low-density non-crystalline InGaZnO$_4$ (mass density 5.24 g/cm³), O atom (neighbours Ga at 1.83 Å (which has 4 O), Ga at 1.83 Å (4 O), In at 2.28 Å (6 O)), quenched structure 7, no defects, broadening of 1 eV, energy axis shifted so the ZnO peak matches experiment / r2SCAN with half a core hole (remark: such values missed their lab check; a learned potential made the glass) / E$_{onset}$ (O K-edge, σ = 0.25 Mb) 532.21 eV / centre of gravity of the oxygen K-edge X-ray absorption spectrum over 528–548 eV 539.22 eV / E$_{peak}$ (O K-edge XAS, peak 1 of 3) 534.5 eV / O K-edge absorption peak energy (2nd of 3 peaks) 539.6 eV / E$_{peak}$ (O K-edge absorption, peak 3 of 3) 542.9 eV